| Crystal | Symmetry | Method | Band gap pressure coefficient [meV/GPa] | Computed derivative of the band gap with respect to ln V [eV] | Computed volume deformation potential of the minimum direct band gap [eV] | Bulk modulus B [GPa] |
|---|---|---|---|---|---|---|
| monoclinic C13H14MnNO3 | C2 | r2SCAN+rVV10 | 15.9 | -0.21 | -0.20 | 13.1 |